Within r2SCAN+rVV10, Pm-3m ScRh$_3$(111)/P6$_3$mc AlN(11-20) (remark: this method failed a lab check: work of separation) is found to have a work of separation per unit area of 2.56 J/m².
R-3c GaF3(01-12) on R-3c AlF3(01-12) was studied in r2SCAN+rVV10, where its work of separation per unit area equals 2.17 J/m², its closest atomic contact across the interface equals 1.81 Å and its interface dipole barrier equals -0.422 eV.